DFT results

Ca<sub>7</sub>Zn<sub>16</sub>GeSb<sub>16</sub> (space group C2/m)
functional: HSEsol
magnetic moment: 0.00 Bohr magnetons per atom

LiSn<sub>3</sub> (space group I-42d)
functional: HSE06+D3
magnetic moment: 0.00 Bohr magnetons per atom

CdPdHf<sub>2</sub>O<sub>7</sub> (space group Cmcm)
functional: r²SCAN+rVV10
magnetic moment: 0.00 Bohr magnetons per atom

Ta4Sn2C3 (space group P-3m1)
functional: r2SCAN
magnetic moment: 0.00 Bohr magnetons per atom

Cs<sub>6</sub>Ga<sub>13</sub>Ge<sub>13</sub>As<sub>8</sub> (space group F-43m)
functional: r²SCAN+rVV10
magnetic moment: 0.00 Bohr magnetons per atom

LaNi<sub>4</sub>Rh (space group Cmmm)
functional: r2SCAN
magnetic moment: 0.37 Bohr magnetons per atom

Cu<sub>2</sub>BeTiTe<sub>4</sub> (space group P-42m)
functional: HSE06
magnetic moment: 0.00 Bohr magnetons per atom

Y<sub>2</sub>Be<sub>3</sub>Si<sub>5</sub> (space group P-3m1)
functional: r2SCAN
magnetic moment: 0.00 Bohr magnetons per atom

La<sub>4</sub>AlN<sub>3</sub> (space group P4mm)
functional: r2SCAN
magnetic moment: 0.00 Bohr magnetons per atom

AcSBr (space group R-3m)
functional: r2SCAN
magnetic moment: 0.00 Bohr magnetons per atom

AlOF (space group Pmn2<sub>1</sub>)
functional: r2SCAN
magnetic moment: 0.00 Bohr magnetons per atom

Zn<sub>2</sub>Ta<sub>2</sub>O<sub>7</sub> (space group C2/m)
functional: r²SCAN+rVV10
magnetic moment: 0.00 Bohr magnetons per atom

CdS (space group R-3)
functional: r²SCAN+rVV10
magnetic moment: 0.00 Bohr magnetons per atom

Y<sub>2</sub>Sc<sub>3</sub>Ru<sub>4</sub> (space group I4/mmm)
functional: r2SCAN
magnetic moment: 0.00 Bohr magnetons per atom

Ni48Ag13Ge18 (space group P-3)
functional: r2SCAN
remark: the magnetic order is undecided
magnetic moment: 0.02 Bohr magnetons per atom

CdAlSbTe (space group Pmn2<sub>1</sub>)
functional: r²SCAN+rVV10
magnetic moment: 0.00 Bohr magnetons per atom

Be11RhSe12 (space group C2)
functional: r²SCANh
magnetic moment: 0.00 Bohr magnetons per atom

Ti5CuSb3 (space group P63/mcm)
functional: r2SCAN
magnetic moment: 0.00 Bohr magnetons per atom

Ag<sub>3</sub>HgRu<sub>4</sub>O<sub>12</sub> (space group C2/m)
functional: r2SCAN
magnetic moment: 0.00 Bohr magnetons per atom

SrMg<sub>2</sub>Ni<sub>9</sub> (space group P4/mbm)
functional: r2SCAN
magnetic moment: 0.38 Bohr magnetons per atom

AgTaF8 (space group Cmmm)
functional: r²SCAN+rVV10
magnetic moment: 0.00 Bohr magnetons per atom

CuGaSiTe<sub>2</sub>Se<sub>2</sub> (space group C2)
functional: r²SCAN+rVV10
magnetic moment: 0.00 Bohr magnetons per atom

ScBe<sub>2</sub> (space group P6/mmm)
functional: r2SCAN
magnetic moment: 0.00 Bohr magnetons per atom

ThCr2Si2-type BaPd2As2 (space group I4/mmm)
functional: r2SCAN
magnetic moment: 0.00 Bohr magnetons per atom